First-principles data

crystal  space group  case  method  lattice constant a [Å]  lattice constant b [Å]  lattice constant c [Å]  density [g/cm³]  mean distance to the nearest neighbour [Å]  shortest distance from Si to its first shell of neighbours [Å]  measured
SiO2  P1, no. 1  -3.6% biaxial strain in the (001) plane  GGA-PBEsol  4.761  6.857  7.286  2.027  1.618  1.606  unstrained SiO2 (α-tridymite, triclinic (pseudo-orthorhombic), P1): density = 2.281 g/cm³